Cs2AgIn3F12 (#166) by HSE06 → calculated band gap Eg 4.0 eV